First-principles data

formula; space group; system; functional; result
Ca2Bi2Se5; P-3m1, #164; Mg substitutional on Bi, substitution level 1/8; r2SCAN+D3(BJ); energy of substitution -0.93 eV
LaAg2Sn; P63/mmc; (11-20) surface, 11.9 Å film; MACE-MPA-0 (machine-learned potential); specific surface energy 0.81 J m⁻²